Compound	Space group	Method	Remark	Result
BeSeTe2Zn2	P63mc	DFT-PBEsol	-	direction-averaged hole mass mh (harmonic mean) 0.270 m_e; Voigt–Reuss–Hill shear modulus 28.91 GPa; VRH Young's modulus 74.23 GPa; C11 96.57 GPa; C12 38.59 GPa
FrKCl2	R-3m	DFT-PBEsol	doubtful	direction-averaged hole mass mh (harmonic mean) 1.476 m_e
zinc vanadium oxide ZnV2O6	Amm2	DFT-r2SCAN	doubtful	direction-averaged hole mass mh (harmonic mean) 1.726 m_e
barium strontium bismuth oxide BaSr3Bi2O	Immm	DFT-PBEsol	-	direction-averaged hole mass mh (harmonic mean) 0.183 m_e; Voigt–Reuss–Hill shear modulus 24.08 GPa; VRH Young's modulus 60.08 GPa; maximum phonon frequency at Γ (simulation cell) 278.2 cm^-1; Poisson's ratio (Hill) 0.248; longitudinal wave velocity of the polycrystalline aggregate 3.425 km s⁻¹